Simulation summary

Pd16AgAu [C2/m] by MS-B86bl (remark: doubtful: it includes the strain energy of another functional's geometry) -> energy of mixing from Pd8Au and Pd8Ag in the I4/mmm structure -0.036 meV/atom